| formula | symmetry | system | functional | theoretical bandgap energy [eV] | measured |
|---|---|---|---|---|---|
| ZrCl3 (zirconium chloride) | #193 | - | rVV10 | 0.00 | - |
| diamond (C) | - | on the r2SCAN structure | QSGW | 6.23 | band gap 5.5 eV (diamond, 300 K) |